1. Co substituting for Rh at the Σ3 (112)[1-10] symmetric tilt grain boundary in CsCl-type RhAl, substituting on the most open Rh site, one solute atom per 0.87 nm²: r²SCAN (remark: not checked against measurements) energy change on moving the solute from a substitutional site in bulk RhAl to the segregation site 0.32 eV